Simulation summary

We ran phonons alone in PBEsol, at 300 K on ScGe in Cmcm and found that its electron mean free path at 300 K is 8.8 nm.